Simulation summary

With r2SCAN, we obtain for Cd$_{10}$Se$_{8}$TeS [C222, #21] (remark: doubtful: it includes the strain energy of another functional's geometry) an energy of formation of -0.73 eV per atom.